Nb2 Ni3 Pt6 Sc1 [C2/m] was studied in DFT-PBEsol, where its bulk modulus B_0 equals 243 GPa.

Rh2 Ta1 Zn1 [P4/mmm] was studied in PET-MAD-S 1.6 (machine-learned potential), where its VRH shear modulus G equals 58.16 GPa, its Young's modulus (Voigt–Reuss–Hill average) equals 158.6 GPa, its C11 equals 243.8 GPa, its C12 equals 142.9 GPa, its C13 equals 185.4 GPa and its C33 equals 242.9 GPa.